monoclinic ZrO2 (P21/c) alloyed with Te at 12.5% of the metal sites, stress-free, one quasi-random Zr28Te4O64 cell / HSE (remark: not checked against measurements) / mean optical permittivity: 4.70
HfO2 (T phase, P42/nmc symmetry), clamped to the polar phase's (011) plane at +3% biaxial strain, in its own lowest orientation / DFT-LDA (remark: not checked against measurements; the tetragonal cell is distorted, and is tetragonal only on average) / mean optical permittivity: 5.09
t-phase ZrO2 (P42/nmc) with 6.25% Al (cation-site basis) and 1.56% compensating O vacancies (O-site basis), clamped to the polar phase's (001) plane at 0% biaxial strain, in its own lowest orientation, one quasi-random Zr30Al2O63 cell / r²SCAN+rVV10 (remark: not checked against measurements) / mean optical permittivity: 4.93
tetragonal (P42/nmc) Hf0.5Zr0.5O2 with Nd on 12.5% of the cation sites and compensating vacancies on 3.12% of the O sites, stress-free, one quasi-random Hf14Zr14Nd4O62 cell / r²SCAN+rVV10 (remark: not checked against measurements; the tetragonal cell is distorted, and is tetragonal only on average) / mean optical permittivity: 4.85